DFT results

With SevenNet-l3i5 (machine-learned potential), we obtain for a neutral Cd vacancy in Mg3CdSe4 (P-43m) (32-atom cell, from the pure elements) an energy of formation of 3.23 eV.
Calculations on a neutral missing Sb atom (site 2 of 2) in tetragonal Mg2NaCsSb2 (No. 99) (24-atom host supercell, chemical potentials taken from the elemental phases) with DFT (r2SCAN) yield an energy of formation of 3.37 eV.
Calculations on a neutral missing vanadium atom (site 1 of 3) in orthorhombic Rh5V3 (No. 38) (supercell size: 32 atoms, chemical potential limit: Rh-rich) with hybrid DFT (HSE06) (remark: doubtful: it includes the strain energy of another functional's geometry) yield an energy of formation of -0.89 eV.
Calculations on a neutral In antisite on the S site (site 2 of 4) in rhombohedral ordered In0.25Ga0.75S (No. 160) (32-atom host supercell, chemical potentials taken from the elemental phases) with PET-OMat-S+D3(BJ) (machine-learned potential) yield an energy of formation of 2.69 eV.
With mBEEF, we obtain for a neutral missing Zn atom (next to 2 Rh and 10 Zn) in cubic Zn7Rh (No. 225) (supercell size: 32 atoms, chemical potential limit: Rh-rich) (remark: doubtful: it includes the strain energy of another functional's geometry) an energy of formation of 0.34 eV.
Calculations on a neutral Pt antisite on the Fe site in triclinic Ni5Pt4Fe4 (No. 2) (26-atom host supercell, chemical potentials taken from the elemental phases) with MACE-MPA-0 (machine-learned potential) yield an energy of formation of 0.19 eV.
With r2SCAN+rVV10, we obtain for a neutral missing Mo atom (next to 4 S and 2 Te) in monoclinic ordered MoS1.5Te0.5 (No. 12) (24-atom host supercell, chemical potentials taken from the elemental phases) an energy of formation of 4.98 eV.
Calculations on a neutral Zn antisite on the Zr site (next to 3 Sc, 12 Zn and 1 Zr) in trigonal Zn8Zr3Sc (No. 156) (36-atom host supercell, chemical potentials taken from the elemental phases) with SG4 (remark: doubtful: it includes the strain energy of another functional's geometry) yield an energy of formation of 0.28 eV.